Simulation summary

Crystal & Case & Method & CBM effective mass [m_e] & measured \\
\hline
ZnO (zinc oxide) & +1% biaxial strain in the (0001) plane & AM05 & 0.15 & unstrained ZnO (hexagonal (C6v), P63mc): electron mass 0.28 m_e (single crystal) \\